Within LDA, PtSSe (P3m1) is found to have a cell volume per atom of 18 Å³/atom. Cd3Hg3S5Se (P3m1) (under biaxial strain of -2% in the (0001) plane) was studied in Stillinger-Weber (force field), where its ΔE vs. the undeformed cell equals 7.920 meV/atom and its average of the two in-plane principal stresses (tension taken as positive) equals -2.548 GPa.